First-principles data

phosphorus at the Σ3 (111) coherent twin boundary with a [1-10] tilt axis in fcc copper, substituting for Cu, 1.51 solute atoms per nm²
functional: r2SCAN meta-GGA
remark: the solute's site lies off the boundary plane
nearest-neighbor P-Cu distance (shortest): 2.52 Å
phosphorus solute charge by Bader partitioning: -0.58 e
GB expansion along the plane normal, referenced to the clean GB: 0.00 Å